- Lu₅GaTe₄ (space group C2/m), (31-2)-oriented surface: r²SCAN (remark: on (31−2), N next to Lu, H to Ga and Lu) r2SCAN activation energy for dissociation of adsorbed NH₃ 0.94 eV, NH₃ dissociation TS energy (r2SCAN) -0.22 eV, DFT-r2SCAN energy of side-by-side NH₃ dissociation products -1.22 eV
- CsLaO₂ (space group R-3m): r2SCAN+rVV10 elastic shear modulus 35 GPa, Young's modulus 91 GPa
- Ag₂Ru₂O₇ (space group Fd-3m), neutral O-site vacancy, under oxygen-rich conditions: r2SCAN+U formation energy 1.19 eV
- BeAl2SiO6 (space group Pna21), compare: mixture: RPBE V_RPBE 8.51 A^3/atom, E_form (GGA-RPBE) -2.623 eV/atom
- Mg₂Ti₃Fe₂ (space group I4/mmm): r²SCAN density ρ 4.33 g/cm3, energy relative to the most stable decomposition products 74 meV/atom, cohesive energy 3.89 eV/atom, density of states at the Fermi level 0.60 per eV per atom
- CaHg₃Cd₃O₆(OH)Cl (space group C2/m), (001)-oriented surface: band alignment in G0W0 (on r2SCAN's bands) G0W0 ionization potential 9.85 eV, electron affinity χ of the lowest-energy surface from G_0W_0 7.36 eV
- Tl₄AgNb₃O₁₄ (space group R-3m): HSE06 theoretical minimum direct band gap 1.65 eV, theoretical band gap with SOC 1.18 eV
- cubic antiperovskite Sr₃SnO, La dopant on a Sr site: a hydrogen-like model (on r2SCAN+rVV10's band mass) (remark: a hydrogen-like estimate) depth of the defect's deepest level from the nearer band edge 0.00 eV, lanthanum donor binding energy 0.00 eV
- Rb2PtP2 (space group Cmcm): r2SCAN+rVV10 theoretical bandgap 0.79 eV
- Bi₈Ge₃O₁₈ (space group P1): r²SCAN formation energy from the elements -1.41 eV/atom
- Pb2Bi25ThAsSe27 (space group Cm): r2SCAN+rVV10 magnetic moment per atom 0.00 μB per atom
- Cd₁₅SnGe₁₆N₃₂ (space group P1), temperature: 300, carriers: holes, doping: 19: r²SCAN ratio of the maximum p-type power factor along the best axis to the worst-axis power factor at the same carrier concentration (AMSET, 300 K) 1.2, ZT_max (p-type, T = 300 K, κph assumed) 0.31, valence-band deformation potential 2.7 eV, clamped-ion permittivity ε∞ used for AMSET transport calculations 7.6, static relative permittivity supplied to AMSET 13.8
- half-Heusler HfPtSn: r²SCAN density ρ 12.84 g/cm3, energy relative to the most stable decomposition products -227 meV/atom, cohesive energy 6.19 eV/atom
- LiSrLa₃ZnSb₂O₁₂ (space group P1): r²SCAN volume 12.8 A^3/atom
- BaSc₂OsGe (space group P4/nmm): r²SCAN volume 24.3 A^3/atom
- Ca₂SnGeTe₄ (space group R-3m): r²SCAN magnetic moment per atom 0.00 μB per atom